Simulation summary

At the HSE06 level, SrU$_2$O$_7$ [R-3m, #166] shows a calculated band gap of 3.24 eV.
At the r2SCAN+rVV10 level, CsHgSO$_4$ [C2/m, #12] shows a calculated band gap of 3.54 eV.
According to DD-r2SCANH with spin-orbit coupling, SrIn2Se2 [R-3m] has a calculated band gap of 1.15 eV.
According to HSE06, pyrite FeS2 [Pa-3] has a calculated band gap of 2.18 eV.
At the DD-r2SCANH with spin-orbit coupling level, ThNI [P4/nmm] shows a calculated band gap of 3.98 eV.
According to HSE06, rhombohedral lanthanum oxide fluoride [R-3m, #166] has a calculated band gap of 6.02 eV.
At the HSE06 level, SnP2O4F5 [P4/nnc] shows a calculated band gap of 5.05 eV.
According to DD-RSH-CAM with spin-orbit coupling, chalcopyrite BeSiAs$_2$ has a calculated band gap of 1.58 eV.